At the HSE06 hybrid DFT level, InAl₂N₃ (P3̄m1) shows a computed bandgap energy of 3.83 eV. According to r2SCAN meta-GGA, Sr2AgAl (C2) has a lattice parameter a of 5.053 Å, a b-axis lattice constant of 11.40 Å, a unit-cell parameter c of 4.574 Å, a ρ of 3.908 g/cm^3, a ⟨dNN⟩ of 2.993 Å and an average distance between Al and its 2 nearest neighbours of 2.597 Å. At the vdW-DF level, YFI₂ (P6₃/mmc) (-1.5% (112̄0) biaxial strain) shows a min. optical phonon freq. at Γ (imag. as negative) of 11.64 cm-1. According to WC, TiSiC₂ (R3m) (ε_[0001] = +1%, uniaxial) has an E_strained − E_unstrained of 1.180 meV atom⁻¹ and a uniaxial stress (tension positive) of 3.272 GPa.